| formula | symmetry | system | functional | remark | result |
|---|---|---|---|---|---|
| γ-CuTi-type AgTi | - | Sn_Ti, 1/16 substitution | vdW-DF-cx | doubtful: it includes the strain energy of another functional's geometry | substitution energy -0.13 eV |
| SnCuPtSc | F4̄3m | - | r²SCAN | - | volume 17.0 Å³/atom |
| CuPd₃ | - | (0001) film, around 9 angstroms thick, outermost copper swapped out for gold | HSE | - | work function 5.32 eV |
| ordered In₀.₂₅Ga₀.₇₅Se | Cm | sheet, number of layers: 2 | SCAN+rVV10 | - | computed smallest direct gap 1.716 eV |
| Au5Ag | Cmmm | - | r²SCAN | - | computed band gap 0.00 eV |
| ordered HfSe₁.₈Te₀.₂ | P3m1 | - | r²SCAN | - | density of states within about 0.4 eV of the Fermi level 0.153 states/eV per atom |
| VTaSi | Pnma | - | r²SCAN | - | lattice constant a 6.524 Å; lattice constant b 3.382 Å; lattice constant c 7.871 Å; density 9.942 g/cm³; mean distance to the nearest neighbour 2.483 Å; shortest distance between two atoms 2.427 Å |
| famatinite Cu3SbS4 | I-42m | Ge substituting for S, 1 in 16 | r²SCAN | - | density of states within about 0.4 eV of the Fermi level 0.310 states/eV per atom |